First-principles data

[optB86b-vdW] Hf4Se5S3 (Pm), ordered Pm structure with 50% unlike-atom pairs (remark: doubtful: it includes the strain energy of another functional's geometry): E_rel (reference: Pm ordering, 54% unlike pairs) = 0.488 meV atom⁻¹